Y3NiZn2Al3 in P-62m, uniaxial strain ε = -1% along [0001]; HSE06 hybrid DFT; calculated band gap 0.0 eV
Mg6STe5 in P3m1; DFT-LDA; calculated band gap 1.9 eV
Ga5AlSb3As3 in P3m1; HSE06 hybrid DFT; calculated band gap 0.2 eV
In3Ga4N4As3 in R3m; r2SCAN meta-GGA; calculated band gap 0.0 eV
Ba2PtNiSb2 in P-6m2; rev-vdW-DF2; calculated band gap 0.0 eV
C14H9I in Pnma; DD-RSH-CAM; calculated band gap 4.3 eV
BaVSSe2 in Amm2, ferromagnetic configuration; GGA-PBEsol; calculated band gap 0.0 eV
In2Sn in Fm-3m; rSCAN; calculated band gap 0.0 eV